Calculated properties

Formula & System & Method & Remark & Result \\
\hline
the aqueous cleavage of the Ge-N bond of Ge(OH)3-NHGeH3 (a cluster model of germanium oxynitride) by HF2⁻ & 3 further explicit waters, etchant at 1 mol/L, an alternative to the lowest path found, associative path & ωB97M-V/SMD//B3LYP-D4 & this method missed its lab check & effective activation Gibbs energy at 25 °C (maximum rise above the lowest preceding minimum, reactants included) 37.3 kJ mol⁻¹ \\
aqueous cleavage of the Si-Si bond of SiH2-SiH2 in the ring SiH2(SiH2)3 (a cluster model of amorphous silicon) by water & 3 further explicit waters, in pure water, direct path with no adduct & ωB97M-V/SMD//B3LYP-D4 & this method missed its lab check & effective activation Gibbs energy at 25 °C (maximum rise above the lowest preceding minimum, reactants included) 89.1 kJ mol⁻¹; lg(k/s⁻¹) per bond from Eyring theory in pure H2O at 25 °C -2.8 \\
aqueous hydrolysis of the Si–O bond in the Ga silicate model cluster Si(OH)₃-OGa(OH)₂(H₂O) with the assistance of H₃PO₄ & 3 further explicit waters, etchant at 1 mol/L, associative path & r2SCAN-D4/SMD//B3LYP-D4 & this method missed its lab check; the metal has fewer neighbors than in many solids, so may react far more easily than its film; the metal may hold too few waters; forms with a further bridge, which can be much lower, were left out & effective activation Gibbs energy at 25 °C (maximum rise above the lowest preceding minimum, reactants included) 77.6 kJ mol⁻¹; log10(k_Eyring/s⁻¹) per bond at 25 °C with 1 mol/L etchant -0.8 \\
HF-induced Si–Si bond scission in the silicon model cluster SiH(SiH₃)(OH)–SiH₃ in the aqueous phase & 3 further explicit waters, etchant at 1 mol/L, an alternative to the lowest path found, associative path & DLPNO-CCSD(T)/CBS//B3LYP-D4 plus ωB97M-V/SMD solvation & this method missed its lab check & effective activation Gibbs energy at 25 °C (maximum rise above the lowest preceding minimum, reactants included) 102.9 kJ mol⁻¹ \\
aqueous-phase reaction of HF, aided by H₃O⁺, with the silicon nitride model compound Si(NHSiH₃)₂(NH₂)-NH₂ to break the Si–N bond & 3 further explicit waters, etchant at 1 mol/L, its parts already together, an alternative to the lowest path found, associative path & ωB97M-V/C-PCM//B3LYP-D4 & this method missed its lab check; ωB97M-V's Si-N barriers are far below those from measured etch rates & effective activation Gibbs energy at 25 °C (maximum rise above the lowest preceding minimum, reactants included) 44.5 kJ mol⁻¹ \\
Si-O bond breaking by OH⁻(aq) in SiO₂ modeled as a Si(OH)₂F-OSi(OH)₃ cluster & 2 further explicit waters, etchant at 1 mol/L, an alternative to the lowest path found, associative path & DLPNO-CCSD(T)/CBS//B3LYP-D4 plus ωB97M-V/SMD solvation & this method missed its lab check & effective activation Gibbs energy at 25 °C (maximum rise above the lowest preceding minimum, reactants included) 42.7 kJ mol⁻¹ \\
OH⁻ attack in aqueous solution that breaks the Si–Si bond of SiH-Si at a (111)-type corner of a ten-atom silicon cage passivated with hydrogen & 3 further explicit waters, etchant at 1 mol/L, direct path with no adduct & ωB97M-V/C-PCM//B3LYP-D4 & this method missed its lab check & effective activation Gibbs energy at 25 °C (maximum rise above the lowest preceding minimum, reactants included) 65.2 kJ mol⁻¹; log10(k_Eyring/s⁻¹) per bond at 25 °C with 1 mol/L etchant 1.4 \\
aqueous etch step in which water breaks the Si-H bond of SiH(SiH₃)₂-H (cluster model for silicon) with the aid of H₃PO₄ & 3 further explicit waters, etchant at 1 mol/L, direct path with no adduct & LC-ωPBE-D3(BJ)/SMD//B3LYP-D4 & this method missed its lab check & effective activation Gibbs energy at 25 °C (maximum rise above the lowest preceding minimum, reactants included) 129.2 kJ mol⁻¹; log10(k_Eyring/s⁻¹) per bond at 25 °C with 1 mol/L etchant -9.8 \\
Ga-P bond breaking by OH⁻(aq) in GaP modeled as a Ga(OH)₂(H₂O)-PH₂ cluster & 3 further explicit waters, etchant at 1 mol/L, an alternative to the lowest path found, hydrolysis & DLPNO-CCSD(T)/CBS//B3LYP-D4 plus ωB97M-V/SMD solvation & this method missed its lab check; the metal has fewer neighbors than in many solids, so may react far more easily than its film; the metal may hold too few waters; ωB97M-V's barriers on metals are below measured ones & effective activation Gibbs energy at 25 °C (maximum rise above the lowest preceding minimum, reactants included) 109.0 kJ mol⁻¹ \\
aqueous cleavage of the Si-N bond of Si(NH2)2(OH)-NHSiH3 (a cluster model of silicon nitride) by HO2⁻ (keeping its O-O bond) & 3 further explicit waters, etchant at 1 mol/L, associative path & PBE0-D3(BJ)/SMD//B3LYP-D4 & this method missed its lab check; ωB97M-V's Si-N barriers are far below those from measured etch rates & effective activation Gibbs energy at 25 °C (maximum rise above the lowest preceding minimum, reactants included) 51.8 kJ mol⁻¹; log10(k_Eyring/s⁻¹) per bond at 25 °C with 1 mol/L etchant 3.7 \\
Si-N bond breaking by acid hydrolysis (H₃O⁺ in water, Si3N4 cluster model Si(NH₂)F₂-NHSiH₃) & 3 further explicit waters, etchant at 1 mol/L, associative path & DLPNO-CCSD(T)/CBS//B3LYP-D4 plus ωB97M-V/SMD solvation & this method missed its lab check; probably overstates the barrier, as another protonated group would leave first; ωB97M-V's Si-N barriers are far below those from measured etch rates & effective activation Gibbs energy at 25 °C (maximum rise above the lowest preceding minimum, reactants included) 44.1 kJ mol⁻¹; log10(k_Eyring/s⁻¹) per bond at 25 °C with 1 mol/L etchant 5.1 \\
Si-N bond breaking by OH⁻(aq) in SiCN modeled as a Si(OH)₃-NHSi(CH₃)₃ cluster & 3 further explicit waters, etchant at 1 mol/L, an alternative to the lowest path found, associative path & ωB97M-V/SMD//B3LYP-D4 & this method missed its lab check; ωB97M-V's Si-N barriers are far below those from measured etch rates & effective activation Gibbs energy at 25 °C (maximum rise above the lowest preceding minimum, reactants included) 60.8 kJ mol⁻¹ \\
Si(NH₂)₂F-NHSiH₃ + H2O reaction in aqueous solution (Si–N cleavage, silicon nitride cluster model) & 4 further explicit waters, in pure water, associative path & LC-ωPBE-D3(BJ)/SMD//B3LYP-D4 & this method missed its lab check; ωB97M-V's Si-N barriers are far below those from measured etch rates & effective activation Gibbs energy at 25 °C (maximum rise above the lowest preceding minimum, reactants included) 53.9 kJ mol⁻¹; lg(k/s⁻¹) per bond from Eyring theory in pure H2O at 25 °C 3.4 \\
Si-Si bond oxidation in an aqueous medium with HO₂⁻ as the oxidant (silicon represented by a Si(SiH₃)(OH)₂-SiH₃ cluster) & 3 further explicit waters, etchant at 1 mol/L, multistep oxidation & r2SCAN-D4/SMD//B3LYP-D4 & this method missed its lab check & effective activation Gibbs energy at 25 °C (maximum rise above the lowest preceding minimum, reactants included) 34.3 kJ mol⁻¹; log10(k_Eyring/s⁻¹) per bond at 25 °C with 1 mol/L etchant 6.8 \\
aqueous cleavage of the Si-O bond of Si((CH2)3NH2)(OH)2-OSiH3 (a cluster model of a low-k film or a silane's monolayer) by F⁻ & 3 further explicit waters, etchant at 1 mol/L, associative path & LC-ωPBE-D3(BJ)/SMD//B3LYP-D4 & this method missed its lab check & effective activation Gibbs energy at 25 °C (maximum rise above the lowest preceding minimum, reactants included) 84.8 kJ mol⁻¹; log10(k_Eyring/s⁻¹) per bond at 25 °C with 1 mol/L etchant -2.1 \\
the aqueous cleavage of the Si-N bond of SiF3-N(SiH3)2 (a cluster model of silicon nitride) by water (helped by HF) & 3 further explicit waters, etchant at 1 mol/L, associative path & PBE0-D3(BJ)/SMD//B3LYP-D4 & this method missed its lab check; a structure keeps a stray imaginary mode; ωB97M-V's Si-N barriers are far below those from measured etch rates & effective activation Gibbs energy at 25 °C (maximum rise above the lowest preceding minimum, reactants included) 66.6 kJ mol⁻¹; log10(k_Eyring/s⁻¹) per bond at 25 °C with 1 mol/L etchant 1.1 \\
Ge-H oxidation of the Ge model cluster GeH(GeH₃)F-H by HO₂⁻(aq) & 3 further explicit waters, etchant at 1 mol/L, multistep oxidation & LC-ωPBE-D3(BJ)/SMD//B3LYP-D4 & this method missed its lab check; ωB97M-V's barriers for Ge and SiGe are far above those from measured etch rates & effective activation Gibbs energy at 25 °C (maximum rise above the lowest preceding minimum, reactants included) 145.0 kJ mol⁻¹; log10(k_Eyring/s⁻¹) per bond at 25 °C with 1 mol/L etchant -12.6 \\
Si–N bond cleavage by aqueous H₂PO₄⁻ in the silicon nitride cluster model SiF₃-N(SiH₃)₂ & 3 further explicit waters, etchant at 1 mol/L, an alternative to the lowest path found, associative path & ωB97M-V/C-PCM//B3LYP-D4 & this method missed its lab check; ωB97M-V's Si-N barriers are far below those from measured etch rates & effective activation Gibbs energy at 25 °C (maximum rise above the lowest preceding minimum, reactants included) 50.9 kJ mol⁻¹ \\
Si–N bond cleavage by aqueous NH₂O⁻ in the silicon nitride cluster model Si(OH)₃-NH₂ & 3 further explicit waters, etchant at 1 mol/L, an alternative to the lowest path found, associative path & ωB97M-V/SMD//B3LYP-D4 & this method missed its lab check; ωB97M-V's Si-N barriers are far below those from measured etch rates & effective activation Gibbs energy at 25 °C (maximum rise above the lowest preceding minimum, reactants included) 62.3 kJ mol⁻¹ \\
wet-etch step in which HBr in water breaks the Ga-Sb bond of the GaSb cluster model GaCl₂(H₂O)-SbH₂ & 3 further explicit waters, etchant at 1 mol/L, its parts already together, an alternative to the lowest path found, direct path with no adduct & r2SCAN-D4/SMD//B3LYP-D4 & this method missed its lab check; a structure keeps a stray imaginary mode; the vibrations don't confirm a saddle; the metal has fewer neighbors than in many solids, so may react far more easily than its film; the metal may hold too few waters; ωB97M-V's barriers on metals are below measured ones & effective activation Gibbs energy at 25 °C (maximum rise above the lowest preceding minimum, reactants included) 68.0 kJ mol⁻¹ \\
Ge–H bond rupture by H2O attack on the Ge model cluster Ge(GeH₃)(OH)₂–H in liquid water & 3 further explicit waters, in pure water, an alternative to the lowest path found, direct path with no adduct & ωB97M-V/C-PCM//B3LYP-D4 & this method missed its lab check; ωB97M-V's barriers for Ge and SiGe are far above those from measured etch rates & effective activation Gibbs energy at 25 °C (maximum rise above the lowest preceding minimum, reactants included) 152.9 kJ mol⁻¹ \\
aqueous cleavage of the Si-C bond of Si(OH)3-CH2NH2 (a cluster model of a low-k film, as made or after a plasma) by acid hydrolysis with H3O⁺ & 3 further explicit waters, etchant at 1 mol/L, associative path & ωB97M-V/C-PCM//B3LYP-D4 & this method missed its lab check & effective activation Gibbs energy at 25 °C (maximum rise above the lowest preceding minimum, reactants included) 162.2 kJ mol⁻¹; log10(k_Eyring/s⁻¹) per bond at 25 °C with 1 mol/L etchant -15.6 \\
wet-etch step in which HF in water breaks the Ge-O bond of the GeO₂ cluster model Ge(OH)₃-OGeH₃ & 3 further explicit waters, etchant at 1 mol/L, associative path & ωB97M-V/SMD//B3LYP-D4 & this method missed its lab check & effective activation Gibbs energy at 25 °C (maximum rise above the lowest preceding minimum, reactants included) 43.2 kJ mol⁻¹; log10(k_Eyring/s⁻¹) per bond at 25 °C with 1 mol/L etchant 5.2; log_10 of the per-bond second-order Eyring rate constant (M⁻¹ s⁻¹) at 25 °C in the dilute limit 5.2 \\
the aqueous cleavage of the Si-Si bond of Si(OH)2F-SiH3 (a cluster model of silicon) by HF2⁻ & 3 further explicit waters, etchant at 1 mol/L, associative path & r2SCAN-D4/SMD//B3LYP-D4 & this method missed its lab check & effective activation Gibbs energy at 25 °C (maximum rise above the lowest preceding minimum, reactants included) 60.1 kJ mol⁻¹; log10(k_Eyring/s⁻¹) per bond at 25 °C with 1 mol/L etchant 2.3 \\
Si–N bond-breaking reaction between H₃PO₄ and Si(OH)₂-NH in the Si3N4 model ring Si(OH)₂NH(SiH₂NH)₂ under aqueous conditions & 3 further explicit waters, etchant at 1 mol/L, associative path & ωB97M-V/C-PCM//B3LYP-D4 & this method missed its lab check; ωB97M-V's Si-N barriers are far below those from measured etch rates & effective activation Gibbs energy at 25 °C (maximum rise above the lowest preceding minimum, reactants included) 31.9 kJ mol⁻¹; log10(k_Eyring/s⁻¹) per bond at 25 °C with 1 mol/L etchant 7.2 \\
Ge-Si bond breaking by HF₂⁻(aq) in SiGe modeled as a GeH(GeH₃)₂-SiH₃ cluster & 3 further explicit waters, etchant at 1 mol/L, direct path with no adduct & r2SCAN-D4/SMD//B3LYP-D4 & this method missed its lab check; ωB97M-V's barriers for Ge and SiGe are far above those from measured etch rates & effective activation Gibbs energy at 25 °C (maximum rise above the lowest preceding minimum, reactants included) 180.7 kJ mol⁻¹; log10(k_Eyring/s⁻¹) per bond at 25 °C with 1 mol/L etchant -18.9 \\
cleavage of the Si–N bond of the silicon nitride cluster model Si(OH)₃-NHSi(OH)₃ by H₃PO₄ in aqueous solution & 3 further explicit waters, etchant at 1 mol/L, associative path & ωB97M-V/C-PCM//B3LYP-D4 & this method missed its lab check; ωB97M-V's Si-N barriers are far below those from measured etch rates & effective activation Gibbs energy at 25 °C (maximum rise above the lowest preceding minimum, reactants included) 35.1 kJ mol⁻¹; log10(k_Eyring/s⁻¹) per bond at 25 °C with 1 mol/L etchant 6.6 \\
Ge–Si oxidation reaction between HO₂⁻ and the Ge(OH)₃–SiH₃ molecular cluster model of SiGe in aqueous solution & 3 further explicit waters, etchant at 1 mol/L, multistep oxidation & ωB97M-V/SMD//B3LYP-D4 & this method missed its lab check; ωB97M-V's barriers for Ge and SiGe are far above those from measured etch rates & effective activation Gibbs energy at 25 °C (maximum rise above the lowest preceding minimum, reactants included) 80.2 kJ mol⁻¹; log10(k_Eyring/s⁻¹) per bond at 25 °C with 1 mol/L etchant -1.3 \\
reaction in which H₃PO₄ cleaves the B–O bond of the borosilicate glass model fragment B(OH)F-OSi(OH)₃ in an aqueous medium & 3 further explicit waters, etchant at 1 mol/L, an alternative to the lowest path found, associative path & ωB97M-V/SMD//B3LYP-D4 & this method missed its lab check & effective activation Gibbs energy at 25 °C (maximum rise above the lowest preceding minimum, reactants included) 48.8 kJ mol⁻¹ \\
Ge-Ge bond cleavage by F⁻ in the germanium cluster model GeH(GeH₃)(OH)-GeH₃ in water & 3 further explicit waters, etchant at 1 mol/L, direct path with no adduct & r2SCAN-D4/SMD//B3LYP-D4 & this method missed its lab check; ωB97M-V's barriers for Ge and SiGe are far above those from measured etch rates & effective activation Gibbs energy at 25 °C (maximum rise above the lowest preceding minimum, reactants included) 112.9 kJ mol⁻¹; log10(k_Eyring/s⁻¹) per bond at 25 °C with 1 mol/L etchant -7.0 \\
Si–N scission by HF₂⁻(aq) in SiH₂(NH₂)-NHSiH₃ (H-rich nitride/polysilazane cluster model) & 3 further explicit waters, etchant at 1 mol/L, associative path & PBE0-D3(BJ)/SMD//B3LYP-D4 & this method missed its lab check; probably overstates the barrier, as another protonated group would leave first; ωB97M-V's Si-N barriers are far below those from measured etch rates & effective activation Gibbs energy at 25 °C (maximum rise above the lowest preceding minimum, reactants included) 47.4 kJ mol⁻¹; log10(k_Eyring/s⁻¹) per bond at 25 °C with 1 mol/L etchant 4.5 \\
wet-etch step in which aqueous HF₂⁻ and NH₄⁺ together break the Ga-O bond of the Ga₂O₃ model Ga(OH)₂(H₂O)-OGa(OH)₂(H₂O) & 3 further explicit waters, etchant at 1 mol/L, its parts already together, a path on which the metal first binds the new group & LC-ωPBE-D3(BJ)/SMD//B3LYP-D4 & this method missed its lab check; the metal has fewer neighbors than in many solids, so may react far more easily than its film; the metal may hold too few waters; ωB97M-V's barriers on metals are below measured ones; forms with a further bridge, which can be much lower, were left out & effective activation Gibbs energy at 25 °C (maximum rise above the lowest preceding minimum, reactants included) 26.1 kJ mol⁻¹; log₁₀(k_TST/s⁻¹) per bond (25 °C, [preassociated etchant] = 1 M) 8.2 \\